DFT results

an additional H atom in a-Ti₄₂C₁₇N₄₁ (in one cell, at the most stable site, with nearby atoms N 1.02, C 2.06, N 2.11 Å away, without zero-point energy) was studied in r²SCAN (remark: not checked against measurements; a learned potential made the glass), where its incorporation energy per atom at the most stable site (H₂ gas reference) equals -0.41 eV.
Within PBEsol on rescaled r²SCAN geometries, an additional Br atom in a-Ti₄₂Si₈N₅₀ (in one cell, at the most stable site, with nearby atoms Ti 2.49, Ti 2.55, Ti 2.71, Ti 2.72, Si 2.75, N 2.78 Å away, without zero-point energy) (remark: not checked against measurements; the glass itself settled at a site, which makes this unsure; a most stable site has a host atom moved to another place, and a lower one may have been missed; a learned potential made the glass) is found to have an incorporation energy per atom at the most stable site (Br₂ gas reference) of -1.25 eV.